## In2TeS4 in I4/m, (100) surface, 3.6 Å film
HSE06 hybrid DFT results
remark: doubtful: the run may have ended in a false, metastable or unconverged electronic or spin state
computed band gap: 0.00 eV

## ordered YTe0.5S0.5 in R3m
HSE06 hybrid DFT results
computed band gap: 0.00 eV

## Ti6NiAg3Al2 in I4mm
HSEsol results
computed band gap: 0.00 eV

## Nb2TaV2Al in C2/m
r2SCAN meta-GGA results
computed band gap: 0.00 eV

## Fe2CoNi(11-20) slab in R3m, film 7.4 angstroms in thickness
HSE06 hybrid DFT results
computed band gap: 0.00 eV

## ordered BaZnSi0.5Sn0.5(11-20) slab in P-6m2, film 6.7 angstroms in thickness
r2SCAN meta-GGA results
computed band gap: 0.00 eV

## Ti8In in I4/mmm
HISS results
computed band gap: 0.00 eV

## ordered Hg0.2Zn0.8Te(100) slab in Imm2, film 8.7 angstroms in thickness
HSE06 hybrid DFT results
computed band gap: 2.28 eV

## Ti2VMo2(0001) slab in R-3m, film 9.0 angstroms in thickness
DFT (PBEsol) results
computed band gap: 0.00 eV

## CoPt4, thin film exposing the (10-11) face, thickness ≈ 7 Å, indexed as {733} in the underlying cubic cell, Ir substituted for the outermost Pt
DFT-LDA results
computed band gap: 0.00 eV

## CuGa2Te4(101) slab in I-42m, film 5.2 angstroms in thickness
HSE06 hybrid DFT results
computed band gap: 0.00 eV

## TlF(010) slab in Pmmn, film 13.3 angstroms in thickness
HSE06 hybrid DFT results
computed band gap: 4.16 eV